First-principles data

DFT-PBEsol run on WIr2Al, (110) film, about 10 Å thick, with Ni for the outermost Al finished: near-Fermi-level density of states (DOS, window half-width ≈ 0.2 eV) = 0.759 states/eV per atom
DFT (LDA) run on (11-20) SnCu3 surface [P6_3/mmc, hexagonal], 11.0 Å thick layer finished: near-Fermi-level density of states (DOS, window half-width ≈ 0.2 eV) = 0.369 states/eV per atom